Computed values

formula & symmetry & functional & theoretical minimum vertical band gap [eV] & measured \\
\hline
CdS & P63/mmc & hybrid DFT (HSE06) & 1.442 & CdS (greenockite, P63mc): band gap 2.4 eV \\